crystal	symmetry	case	method	remark	result
orthorhombic-I ZrO2	Pbca	S on O's site, site 8c at 0.13 0.71 0.37	HSE06	further charges may be stable	E(4+/2+) - E$_{VBM}$ 1.74 eV; E$_{CBM}$ - E(4+/2+) 3.63 eV; E(2+/0) - E$_{VBM}$ 1.98 eV; E$_{CBM}$ - E(2+/0) 3.39 eV
orthorhombic SrBi$_2$Nb$_2$O$_9$	-	substitutional Sn on the Bi site ($\mathrm{Sn_{Bi}}$)	r2SCAN with HSE06 band edges	-	E(+/-) - E$_{VBM}$ 2.47 eV; E$_{CBM}$ - E(+/-) 1.17 eV
clinopyroxene ZnSiO$_3$	C2/c, monoclinic	substitutional F on the O site ($\mathrm{F_{O}}$), Wyck. 8f, x/a = 0.12, y/b = 0.26, z/c = 0.13	r2SCAN with HSE06 band edges	-	E(+/0) - E$_{VBM}$ 4.49 eV; E$_{CBM}$ - E(+/0) 1.06 eV
Tl$_2$SiS$_3$	P$\bar{1}$, triclinic	S vacancy ($\mathrm{V_{S}}$), 2i site at (0.13, 0.51, 0.23)	r2SCAN+rVV10 with HSE06 band edges	further charges may be stable	E(2+/+) - E$_{VBM}$ 0.79 eV; E$_{CBM}$ - E(2+/+) 1.85 eV; E(+/0) - E$_{VBM}$ 0.85 eV; E$_{CBM}$ - E(+/0) 1.79 eV; E(0/2-) - E$_{VBM}$ 2.45 eV; E$_{CBM}$ - E(0/2-) 0.19 eV
C17H16N2	P-1	Si on N's site, site 2i at 0.17 0.87 0.19	HSE06	-	E(+/0) - E$_{VBM}$ 0.43 eV; E$_{CBM}$ - E(+/0) 3.15 eV; E(0/-) - E$_{VBM}$ 2.38 eV; E$_{CBM}$ - E(0/-) 1.20 eV
dolomite-type CaSn(BO$_3$)$_2$	-	Ca-on-Sn antisite ($\mathrm{Ca_{Sn}}$)	r2SCAN with HSE06 band edges	further charges may be stable	E(-/2-) - E$_{VBM}$ 2.52 eV; E$_{CBM}$ - E(-/2-) 3.36 eV
triclinic CaGe$_2$O$_5$	-	substitutional N on the O site ($\mathrm{N_{O}}$), 2i site at (0.38, 0.23, 0.07)	r2SCAN with HSE06 band edges	-	E(3+/2+) - E$_{VBM}$ 0.61 eV; E$_{CBM}$ - E(3+/2+) 4.02 eV; E(0/-) - E$_{VBM}$ 2.02 eV; E$_{CBM}$ - E(0/-) 2.61 eV
InAl$_7$N$_8$	Cm, monoclinic	N-on-In antisite ($\mathrm{N_{In}}$)	r2SCAN with HSE06 band edges	-	E(2+/+) - E$_{VBM}$ 1.22 eV; E$_{CBM}$ - E(2+/+) 3.31 eV; E(+/0) - E$_{VBM}$ 2.43 eV; E$_{CBM}$ - E(+/0) 2.10 eV; E(0/-) - E$_{VBM}$ 2.61 eV; E$_{CBM}$ - E(0/-) 1.92 eV
Sr$_2$VN$_3$	C2/c, monoclinic	substitutional Tb on the Sr site ($\mathrm{Tb_{Sr}}$), Wyck. 8f, x/a = 0.25, y/b = 0.11, z/c = 0.42	r2SCAN with HSE06 band edges	further charges may be stable; 4f levels left out	E(+/0) - E$_{VBM}$ 2.50 eV; E$_{CBM}$ - E(+/0) 0.03 eV
Ti$_3$W(PO$_4$)$_6$	R3, rhombohedral	substitutional Cl on the O site ($\mathrm{Cl_{O}}$), Wyckoff position 9b at (0.18, 0.72, 0.83)	HSE06	further charges may be stable	E(+/0) - E$_{VBM}$ 3.09 eV; E$_{CBM}$ - E(+/0) 0.84 eV
beta-Si$_3$N$_4$	P6$_3$/m, hexagonal	O interstitial ($\mathrm{O_{i}}$)	PBE0	-	E(+/0) - E$_{VBM}$ 0.46 eV
BaBi$_2$B$_4$O$_{10}$	P2$_1$/c, monoclinic	substitutional Sn on the Bi site ($\mathrm{Sn_{Bi}}$), 4e site (0.27, 0.65, 0.63)	HSE06	-	E(+/0) - E$_{VBM}$ 2.11 eV; E$_{CBM}$ - E(+/0) 2.59 eV; E(0/-) - E$_{VBM}$ 2.30 eV; E$_{CBM}$ - E(0/-) 2.40 eV
MgZn3Se4	P-43m	F on Se's site	HSE06	-	E(+/-) - E$_{VBM}$ 2.34 eV; E$_{CBM}$ - E(+/-) 0.29 eV
SnGeO$_4$	Cmmm, orthorhombic	substitutional Sb on the Sn site ($\mathrm{Sb_{Sn}}$)	r2SCAN with HSE06 band edges	-	E(+/0) - E$_{VBM}$ 2.95 eV; E$_{CBM}$ - E(+/0) 0.02 eV
Zn$_2$Sn$_2$As$_3$P	C2, monoclinic	P vacancy ($\mathrm{V_{P}}$)	DD-RSH-CAM	-	E(+/0) - E$_{VBM}$ 0.39 eV; E$_{CBM}$ - E(+/0) 0.68 eV; E(0/-) - E$_{VBM}$ 0.62 eV; E$_{CBM}$ - E(0/-) 0.44 eV
bixbyite In2O3	Ia-3	Ge on In's site next to interstitial F	r²SCAN	Ge_In–F_i can rearrange into a lower defect	E(+/0) - E$_{VBM}$ 0.01 eV
wolframite-type GaTaO$_4$	-	O interstitial ($\mathrm{O_{i}}$)	r2SCAN with HSE06 band edges	-	E(2+/+) - E$_{VBM}$ 0.89 eV; E$_{CBM}$ - E(2+/+) 4.26 eV; E(+/0) - E$_{VBM}$ 1.08 eV; E$_{CBM}$ - E(+/0) 4.06 eV; E(0/2-) - E$_{VBM}$ 2.96 eV; E$_{CBM}$ - E(0/2-) 2.19 eV
tetragonal Cu$_2$CdGeSe$_4$	-	substitutional Sb on the Ge site ($\mathrm{Sb_{Ge}}$)	r2SCAN with HSE06 band edges	-	E(+/0) - E$_{VBM}$ 0.71 eV; E$_{CBM}$ - E(+/0) 0.14 eV
Zn2Ti3O8	P4332	interstitial Ti	HSE06	-	E(4+/3+) - E$_{VBM}$ 2.95 eV; E$_{CBM}$ - E(4+/3+) 1.47 eV; E(3+/2+) - E$_{VBM}$ 3.70 eV; E$_{CBM}$ - E(3+/2+) 0.71 eV; E(2+/+) - E$_{VBM}$ 3.92 eV; E$_{CBM}$ - E(2+/+) 0.50 eV
Ba3P2Se8	P21/c	Y on Ba's site, site 4e at 0.08 0.01 0.15	r2SCAN+rVV10 with HSE06 band edges	further charges may be stable	E(+/-) - E$_{VBM}$ 1.72 eV; E$_{CBM}$ - E(+/-) 0.32 eV
insoluble anhydrite (CaSO$_4$)	-	Cu interstitial ($\mathrm{Cu_{i}}$)	r2SCAN with HSE06 band edges	further charges may be stable	E(2+/+) - E$_{VBM}$ 1.53 eV; E$_{CBM}$ - E(2+/+) 6.56 eV; E(+/-) - E$_{VBM}$ 5.48 eV; E$_{CBM}$ - E(+/-) 2.61 eV
Ag$_2$SnSe$_3$	Imm2, orthorhombic	H interstitial ($\mathrm{H_{i}}$)	HSE06	-	E(+/0) - E$_{VBM}$ 0.05 eV; E$_{CBM}$ - E(+/0) 0.06 eV
TlLuTe$_2$	R$\bar{3}$m, rhombohedral	H interstitial ($\mathrm{H_{i}}$)	r2SCAN+rVV10 with HSE06 band edges	-	E(0/-) - E$_{VBM}$ 0.01 eV; E$_{CBM}$ - E(0/-) 0.95 eV
RhSbP	P2$_1$/c, monoclinic	Sb vacancy ($\mathrm{V_{Sb}}$)	HSE06	-	E(0/-) - E$_{VBM}$ 0.46 eV; E$_{CBM}$ - E(0/-) 0.27 eV